| compound | space group | functional | remark | zone-center TO phonon frequency [cm⁻¹] | expt. |
|---|---|---|---|---|---|
| CsCl-type TlI | Pm-3m | rev-vdW-DF2 | - | 33.5 | zone-centre TO phonon 53 cm⁻¹ (CsCl type, infrared absorption) |
| monoclinic magnesium tungsten oxide | - | HSEsol | the highest polar mode's | 908 | - |